{"compound": "Y3Cu2Ga7", "space_group": "R-3m", "system": "neutral B interstitial, 48-atom cell", "method": "r2SCAN", "maximum host-atom displacement [Å]": 0.633}
{"compound": "YLaAsSb", "space_group": "R3m", "system": "neutral antimony self-interstitial, 28-atom host supercell", "method": "r2SCAN", "maximum host-atom displacement [Å]": 3.209}